Computed values

Calculations on KFe₂P₂ [I4/mmm, no. 139] with r²SCAN+rVV10 yield a calculated bandgap of 0.00 eV.
Calculations on TlAlCl4 [I41/a] with r²SCAN+rVV10 yield a calculated bandgap of 5.14 eV.
With HSE, we obtain for BaLuCuTe3 [Cmcm] a calculated bandgap of 1.13 eV.
With r²SCAN, we obtain for Sr₂ZrNbO₆ [P2₁/c, no. 14] a calculated bandgap of 0.00 eV.
Calculations on Cs2ZnCo2Se4 [P42/nnm] with r²SCAN+rVV10 yield a calculated bandgap of 1.07 eV.
With HSE, we obtain for RbBiO2 [C2/c] a calculated bandgap of 3.18 eV.
Calculations on CsCaCl3 [R-3c] with evGW0 yield a calculated bandgap of 8.94 eV.
Calculations on KLu(CO3)2 [C2/c] with r²SCAN+rVV10 yield a calculated bandgap of 5.14 eV.
Calculations on RbPbCl₂F [Amm2, no. 38] with HSE yield a calculated bandgap of 3.65 eV.
Calculations on U₂TaC₃ [P6₃/mmc, no. 194] with r²SCAN yield a calculated bandgap of 0.00 eV.
Calculations on H₃Si₂BO₄ [I4₁, no. 80] with GGA-PBE yield a calculated bandgap of 6.34 eV.
With HSE, we obtain for KMnHO [Cmce, no. 64] a calculated bandgap of 3.06 eV.
Calculations on BeCO₃·H₂O [Cc, no. 9] with DD-r²SCANH yield a calculated bandgap of 10.56 eV.
With HSE06 with spin-orbit coupling, we obtain for Sr2TaO3N [Cmcm] a calculated bandgap of 2.01 eV.
With HSE, we obtain for LiLuOF2 [P21/m] a calculated bandgap of 6.53 eV.
With HSE, we obtain for BaLu₂O₄ [Fd-3m, no. 227] a calculated bandgap of 4.44 eV.